First-principles data

| Crystal | Symmetry | Theory | Result |
|---|---|---|---|
| Ga2 O1 Sc2 Y2 | I4/mmm | r2SCAN meta-GGA | interband ε2 (3 eV) 9.2; interband ε2 (5 eV) 8.7 |
| Al1 Cl6 Li1 Rb2 | Fm-3m | r2SCAN + SOC | valence split off energy 0.068 eV; valence spin splitting 0.00 meV; valence spin splitting coefficient α 0.00 eV Å; conduction spin splitting 0.00 meV; conduction spin splitting coefficient α 0.00 eV Å |
| F5 Li3 Ni3 O3 | Cm | r2SCAN+U shifted to the HSE06 gap | refractive index at long wavelengths 1.93; electronic permittivity 3.74; refractive index at 589 nm 2.25; birefringence at long wavelengths 0.508; birefringence at 589 nm 0.962; onset of direct absorption at 1 per μm 2.26 eV |
| Au3 Mg1 Sn1 | Pmmn | r2SCAN meta-GGA | states at Fermi level with spin-orbit coupling 0.31 per eV per atom |
| Ag1 F3 O1 Te1 | P4_2/n | r2SCAN meta-GGA | mean electron mass 3.80 m_e |
| H2 O6 Os1 Rb3 | P2_1/m | r2SCAN meta-GGA | sizes of spin moments (with spin-orbit coupling, Os) 0.34 μB; net spin moment (with spin-orbit coupling) 0.97 μB per formula unit |
| Au1 La1 Zn11 | C2/m | r2SCAN meta-GGA | absorption of a small sphere in water (400 to 700 nm) 11 μm²/μm³; absorption of a small sphere in water (700 to 1350 nm) 3.3 μm²/μm³ |
| Y2(SeO4)3 | R-3c | r2SCAN meta-GGA | energy above hull 0.0 meV/atom; cohesive energy 4.66 eV/atom; density 3.06 g/cm³ |
| Br4 Hg1 Sn1 Tl2 | C2/m | HSE06 hybrid DFT | computed band gap 2.06 eV |
| Br5 Cs2 Rb1 Sr1 | Immm | r2SCAN+rVV10 | energy above hull 87 meV/atom; cohesive energy 3.40 eV/atom; density 3.46 g/cm³ |
| La5RuSi2 | Pbam | r2SCAN meta-GGA | volume 28.6 Å³/atom |
| BaGe3 | P63/mmc | r2SCAN meta-GGA | interband ε2 (3 eV) 17; interband ε2 (5 eV) 7.1 |